Calculated properties

According to HSE06 hybrid DFT, BAl2InN3P in Amm2 (remark: doubtful: it includes the strain energy of another functional's geometry) has an enthalpy of mixing ΔH_mix from the Amm2 end members BAl3N3P and BIn3N3P of -20.37 meV/atom.